{"formula": "VAl4C4", "sg": "P21/m", "xc": "r2SCAN meta-GGA", "volume per atom [A^3/atom]": 11.0}
{"formula": "PtSiSb2", "sg": "#14", "xc": "r2SCAN meta-GGA", "volume per atom [A^3/atom]": 23.2}
{"formula": "AlIrO3", "sg": "#14", "xc": "r2SCAN meta-GGA", "volume per atom [A^3/atom]": 9.8}
{"formula": "SrCoSc2S6", "sg": "C2/m", "xc": "r2SCAN meta-GGA", "volume per atom [A^3/atom]": 23.3}
{"formula": "VPd5", "sg": "#129", "xc": "r2SCAN meta-GGA", "volume per atom [A^3/atom]": 14.6}
{"formula": "Ag3ScZrTe5", "sg": "#2", "xc": "r²SCAN+rVV10", "volume per atom [A^3/atom]": 26.7}
{"formula": "Fe6CoRh2", "sg": "#139", "xc": "r2SCAN meta-GGA", "volume per atom [A^3/atom]": 12.4}
{"formula": "Ca2FeGeO6", "sg": "#14", "xc": "r2SCAN meta-GGA", "volume per atom [A^3/atom]": 10.6}
{"formula": "NbRuIn2Sn3", "sg": "#132", "xc": "r2SCAN meta-GGA", "volume per atom [A^3/atom]": 21.8}
{"formula": "Co2ZrAl", "sg": "Fm-3m", "xc": "r2SCAN meta-GGA", "volume per atom [A^3/atom]": 14.1}
{"formula": "GdAlO2", "sg": "P-3", "xc": "r2SCAN meta-GGA", "volume per atom [A^3/atom]": 12.7}
{"formula": "Na2Mg3Pb2", "sg": "R-3m", "xc": "r2SCAN meta-GGA", "volume per atom [A^3/atom]": 26.8}
{"formula": "Ga2RuO5", "sg": "#15", "xc": "r2SCAN meta-GGA", "volume per atom [A^3/atom]": 9.9}
{"formula": "CoInF7", "sg": "#15", "xc": "r²SCAN+U+rVV10", "volume per atom [A^3/atom]": 13.3}
{"formula": "Cd2Ga3P3Se2", "sg": "#111", "xc": "r²SCAN+rVV10", "volume per atom [A^3/atom]": 23.1}
{"formula": "Au3SeF", "sg": "#2", "xc": "r²SCAN+rVV10", "volume per atom [A^3/atom]": 19.0}
{"formula": "NaMoRe2O6", "sg": "#2", "xc": "r2SCAN meta-GGA", "volume per atom [A^3/atom]": 12.7}
{"formula": "Co2RhSi", "sg": "#62", "xc": "r2SCAN meta-GGA", "volume per atom [A^3/atom]": 11.7}
{"formula": "GaSnTaS5", "sg": "P3m1", "xc": "r²SCAN+rVV10", "volume per atom [A^3/atom]": 20.6}
{"formula": "TiFe2Ir3", "sg": "#164", "xc": "r2SCAN meta-GGA", "volume per atom [A^3/atom]": 13.9}
{"formula": "LiNiPd2", "sg": "#123", "xc": "GGA-PBEsol", "volume per atom [A^3/atom]": 12.5}
{"formula": "G-phase Ti6Co16Si7", "xc": "r2SCAN meta-GGA", "volume per atom [A^3/atom]": 11.7}
{"formula": "Ru7C", "sg": "#166", "xc": "r2SCAN meta-GGA", "volume per atom [A^3/atom]": 12.8}
{"formula": "Co2NiB", "sg": "#62", "xc": "r2SCAN meta-GGA", "volume per atom [A^3/atom]": 9.3}
{"formula": "TlRuO4", "sg": "#13", "xc": "r2SCAN meta-GGA", "volume per atom [A^3/atom]": 12.4}
{"formula": "MgBe3SiB3P3O18", "sg": "#188", "xc": "HSE06 hybrid DFT", "volume per atom [A^3/atom]": 10.0}
{"formula": "ZnRuF7", "sg": "#20", "xc": "r²SCAN+rVV10", "volume per atom [A^3/atom]": 12.2}
{"formula": "Ni3AlSn", "sg": "#36", "xc": "r2SCAN meta-GGA", "volume per atom [A^3/atom]": 13.4}
{"formula": "Sc2AlN3", "sg": "P63/mmc", "xc": "r2SCAN meta-GGA", "volume per atom [A^3/atom]": 12.3}
{"formula": "Mg3N2", "sg": "#167", "case": "NSP calculation", "xc": "r2SCAN meta-GGA", "volume per atom [A^3/atom]": 12.0}
{"formula": "Mo3TcO11", "sg": "#8", "xc": "r²SCAN+U", "volume per atom [A^3/atom]": 15.1}
{"formula": "Mn2Cu2C", "sg": "#164", "xc": "r2SCAN meta-GGA", "volume per atom [A^3/atom]": 11.2}